Simulation summary

Compound  Symmetry  Case  Theory  Remark  Result
adsorbed Ru(PF$_3$)$_3$ on Al/Ru-terminated RuAl(110)  -  -  rev-vdW-DF2  -  sum of net atomic Bader charges over the adsorbate -0.80 e; ΔΦ upon adsorption (1 adsorbate per 1.77 nm²) 0.41 eV; largest harmonic frequency of the adsorbed species 837 cm⁻¹
single oxygen vacancy with an added NH unit near the amorphous HfO$_2$/amorphous InGaZn$_4$O$_7$ heterointerface  -  in the amorphous InGaZn$_4$O$_7$, 0.6 Å away from interface 1  r2SCAN  one site in one model; a metastable level in HSE06; the glass itself may hold the carrier; the passivant doesn't stay bonded at the defect; includes a wider rearrangement of the stack; an unsure charge correction; its depth differs with its charge; the same calculation in HSE06 missed its lab check  E$_t$ − E$_v$ (+6/+5), a-InGaZn$_4$O$_7$ 1.20 eV
rhombohedral BaO$_3$Ti  -  gold on the titanium site ($\mathrm{Au_{Ti}}$)  DD-RSH-CAM  -  emission FWHM at 300 K for electron capture in charge state -1 0.90 eV
Pt  Fm$\bar{3}$m  P substituting for Pt at an intrinsic stacking fault (ISF) on (111)  PBEsol on r2SCAN geometries  not checked against measurements; a lower structure may be missing  E$_{seg}$ at the site nearest the fault plane, negative for binding -0.169 eV
hydroxylated α-cristobalite SiO$_2$(101) (single silanols, 4.9 OH/nm²)  -  reaction Y-O-H* + ZnEt2 → Y-O-ZnEt* + C2H6 (next cycle's ligand exchange; following O-H* + YCp3 → O-Y(C5H5)2* + CpH and then O-Y(C5H5)2* + H2O → O-Y(C5H5)(OH)* + CpH and then O-Y(C5H5)(OH)* + H2O → O-Y(OH)2* + CpH; the grafted Y is bonded to three O and one OH of the surface), slab area 1.63 nm² per cell  transition-state theory on HSE06-D3(BJ)//r2SCAN+rVV10  r2SCAN+rVV10 missed its lab check on barriers; a surface group had already gained or lost an atom, unlike in the equation; the reference surface relaxed to a lower form; the starting fragment isn't quite the equation's  log10(k$_f$/s⁻¹) at 300 °C starting from the adsorbed pre-reaction complex 2.6; log10(k$_f$/s⁻¹) at 400 °C starting from the adsorbed pre-reaction complex 4.2
reaction Al(N(CH3)2)(MeCp)* → Al(MeCp)* + N(CH3)2* on Al-terminated D023-ZrAl3(110)  -  -  harmonic transition-state theory on optB88-vdW//rev-vdW-DF2  the same calculation in rev-vdW-DF2 missed its lab check on barriers  base-10 logarithm of the forward reaction rate constant in s⁻¹ at 200 °C 5.0; base-10 logarithm of the forward reaction rate constant in s⁻¹ at 300 °C 6.4; base-10 logarithm of the forward reaction rate constant in s⁻¹ at 400 °C 7.5; lg(k$_{rev}$/s⁻¹) at 300 °C, site-normalised, unit coverages 5.6
CoSi  P2$_1$3  suspended (100)-oriented film, 1.75 nm in thickness,, film of 32 atomic layers, two mixed Co/Si surfaces cut 0.87 Å above the underlying Co/Si layer, top surface covered with an ordered fluorine adlayer of 5.2 atoms nm⁻²  r2SCAN  not checked against measurements; magnetic here, unlike the bulk, perhaps spuriously  surface binding energy per adsorbed F atom with respect to ½ F$_2$ (negative if favourable, not ZPE-corrected) -3.91 eV
rhombohedral Bi$_2$Te$_3$  R$\bar{3}$m  antimony on the bismuth site ($\mathrm{Sb_{Bi}}$)  HSE06  this method missed its lab check  only stable charge state 0.00 e
oxidation of the Si–Ge bond in SiGe (modeled by the cluster Si(GeH$_3$)$_3$-GeH$_3$) by H$_2$O$_2$ combined with HF in aqueous solution  -  3 extra explicit H2O, preassociated etchant at 1 mol/L, concerted oxidation  ωB97M-V/C-PCM//B3LYP-D4  this method missed its lab check  ΔG$_{RC}$ relative to isolated reactants (T = 25 °C) 42.4 kJ mol⁻¹; Gibbs free energy of activation from the separated reactants, Si–O and Ge–O forming, Si–Ge and O–O breaking, 4 H transferred, T = 25 °C 156.3 kJ mol⁻¹; G$_{rel}$ of the product complex (25 °C, reference: infinitely separated reactants) -370.7 kJ mol⁻¹
gaseous MnBr3  -  name: manganese tribromide  binary-encounter-Bethe (BEB) theory on G0W0 levels//ωB97X-D3(BJ)  not checked against measurements  total electron impact ionisation cross-section at 100 eV 15.1 Å²; total electron impact ionisation cross-section at 200 eV 11.7 Å²; total electron impact ionisation cross-section at 500 eV 6.82 Å²; total electron impact ionisation cross-section at 1000 eV 4.13 Å²
amorphous indium gallium zinc oxide with an atomic ratio of In:Ga:Zn = 1:3:6  -  Zn atom (neighbours O at 1.96, 1.98 and 2.05 Å; H at 1.58 Å; nearest metal Zn at 2.87 Å; 1.58 Å from the defect) at interstitial H (charge -1; as H on metal; nearest metals Zn at 1.6 Å, In at 2.2 Å, Zn at 2.6 Å, Ga at 2.7 Å and Ga at 3.1 Å)  LAK on r2SCAN geometries  such values missed their lab check; a learned potential made the glass; usually not the lowest form at this charge; includes a lasting rearrangement of the glass  ⁶⁷Zn quadrupole coupling constant (C_Q) 24.9 MHz; EFG tensor asymmetry 0.50
gaseous Fe(acac)2  -  name: bis(acetylacetonato)iron  G0W0@ωB97X-D3(BJ)//ωB97X-D3(BJ)  not checked against measurements  binding energy of occupied level 7 counted down from the HOMO, degenerate levels counted once 10.4 eV; binding energy of occupied level 8 counted down from the HOMO, degenerate levels counted once 10.6 eV; binding energy of occupied level 9 counted down from the HOMO, degenerate levels counted once 10.8 eV; binding energy of occupied level 10 counted down from the HOMO, degenerate levels counted once 11.1 eV; binding energy of occupied level 11 counted down from the HOMO, degenerate levels counted once 11.2 eV; binding energy of occupied level 12 counted down from the HOMO, degenerate levels counted once 11.6 eV
AlH(CH$_3$)$_2$* → AlH(CH$_3$)* + CH$_3$* on the (110) face of IrAl, Al/Ir-terminated, with 2.9 CH$_2$CHCH$_2$ nm⁻² preadsorbed  -  cell cross-section 1.02 nm^2  rev-vdW-DF2  this method puts whole depositions too far uphill; a bond is so stretched that an adsorbate may be little more than its pieces  Δ$_r$E for separately adsorbed species -0.15 eV
SiH$_2$I$_2$* dissociation into SiH$_2$I* and I* on the Si-terminated (112) surface of tetragonal MoSi$_2$ with 6.5 preadsorbed Br atoms per nm²  -  cell cross-section 1.24 nm^2  RPBE//rev-vdW-DF2  the layer has a lower arrangement that the search missed; the barrier may be too high, as the path starts above the reactants' lowest state; the surface itself rearranges; the layer rearranges into a higher form than its reference, and a lower one may exist; it binds differently on the clean surface  transition-state destabilisation relative to the clean surface, both energies referenced to the gas (positive = less stable) 3.17 eV
the aqueous cleavage of the Ge-O bond of GeF3-OSi(OH)3 (a cluster model of a silicate of Ge) by HF2⁻  -  3 further explicit waters, etchant at 1 mol/L, associative path  PBE0-D3(BJ)/SMD//B3LYP-D4  this method missed its lab check  G$_{rel}$ of the product complex (25 °C, reference: infinitely separated reactants) -87.7 kJ mol⁻¹
binding of C$_2$H$_8$N$_2$ to [Ga(C$_2$H$_8$N$_2$)$_2$(H$_2$O)$_2$]³⁺ in water to give [Ga(C$_2$H$_8$N$_2$)$_3$]³⁺ and 2 H$_2$O  -  ligand, in any protonation state: ethylenediamine  PBE0-D3(BJ)/SMD//B3LYP-D4 with 12 explicit outer waters  the same calculation in ωB97M-V/SMD missed its lab check; the method's mean absolute error on like measurements is 3.3 log units; a structure keeps a stray imaginary mode  log10 of the complex formation constant at 25 °C 8.9